* Li2CdSiTe4 [I-42m]: DFT (LDA) stiffness matrix element C13 28.16 GPa, stiffness matrix element C33 38.79 GPa, stiffness matrix element C44 10.42 GPa, isotropic Poisson ratio (VRH) 0.361, polycrystalline longitudinal elastic wave velocity vl 3.184 km s⁻¹, isotropic aggregate VS 1.485 km s⁻¹
* Zr2Bi [I4/mmm], lattice fixed to that of Ti2Bi: WC electronic DOS in a window of about ±0.2 eV centered on the Fermi energy 0.829 states/eV per atom
* LaScInN3 [Imm2], on the lattice of YScInN3: DFT-HSE06 theoretical direct band gap 1.682 eV
* gallium tantalate [C2/m]: G0W0+BSE binding energy of the lowest Q = 0 exciton 1.080 eV, first bright exciton energy EX 5.712 eV, 589 nm refractive index with excitonic contributions included 2.043